First-principles data

formula	symmetry	method	E_f [eV/atom]	measured
Ba5PdTlPb	Fmmm	r²SCAN	-0.55	-
Sr₂ScIrO₆ double perovskite	-	r²SCAN	-2.65	-
SrMnAs₂	Pnma, No. 62	r²SCAN	-0.94	-
Mn₅Ge₂Si	Cmcm, No. 63	r²SCAN	-0.25	-
La2CuTiO6	P21/c	r2SCAN+U	-3.13	-
TaTeSe	P6₃mc, No. 186	rev-vdW-DF2	-0.55	-
SiO₂	I-43m, No. 217	r²SCAN	-3.01	SiO2 (crII): formation enthalpy = -3.1463 eV/atom (298.15 K, crystalline, low-temperature phase)
CdAsBr₂	P-3m1, No. 164	r2SCAN+rVV10	-0.74	-